CsRbSiO3 (C2/m); PBE0, of the electrons alone, at long wavelengths; double refraction: 0.037; RI: 1.574
YbBe2P2 (P-3m1); r²SCAN+rVV10; G: 65 GPa; modulus of elasticity: 158 GPa